Compound & Case & Theory & Result \\
\hline
atomic B on the Si-terminated hexagonal MoSi2(10-11) surface & 1.4 B atoms/nm², most stable site & rev-vdW-DF2 & z(B) − z(top atoms of clean surface) 0.02 Å; minimum B–Si interatomic distance 1.93 Å; minimum B–Mo interatomic distance 2.31 Å; QTAIM charge of B -1.68 e \\
atomic B on the TiN(100) surface & 1.4 × 10¹⁴ B atoms/cm², lowest-energy position & rev-vdW-DF2 & z(B) − z(top atoms of clean surface) 1.26 Å; minimum B–N interatomic distance 1.37 Å; QTAIM charge of B 0.49 e \\